First-principles data

Crystal; Case; Method; Remark; ¹⁷O QCC (C_Q) [MHz]
amorphous oxide of In and Zn in the atomic ratio 1:5; "O atom (bonded to 1 In and 3 Zn; 3.82 Å from the defect) at interstitial H (charge -1; as a hydroxyl; nearest metals Zn at 2.4 Å, Zn at 2.4 Å, In at 2.6 Å, Zn at 2.7 Å and In at 2.9 Å)"; LAK on r²SCAN geometries; "such values missed their lab check; a learned potential made the glass; it may ionize in a larger cell; metals trap two of the electrons, and in HSE06 such forms are almost never as stable as charge +1"; -1.88